DFT results

Within r²SCAN+rVV10, Tl2MgSnCl6 (P21/c) is found to have an E$_{f}$ of -1.5 eV/atom.
Within r2SCAN meta-GGA, AgAl$_{2}$Cu$_{2}$ (No. 127) is found to have an optical dielectric constant (real part, 633 nm) of -22 and an imaginary part of the dielectric function at 633 nm of 41.